Formula & Symmetry & System & Functional & Result \\
\hline
trigonal Cr1 N4 Nb1 W2 & No. 156 & (0001) plane strained biaxially by -1% & GGA-PBEsol & density of states within about 0.4 eV of the Fermi level 0.459 states/eV per atom; energy relative to the unstrained cell 4.647 meV/atom; mean in-plane stress, positive in tension -7.923 GPa \\
orthorhombic Ag2 Ni1 Pd1 & No. 47 & (010) plane strained biaxially by +0.8% & GGA-PBE & volume 15.5 Å³/atom \\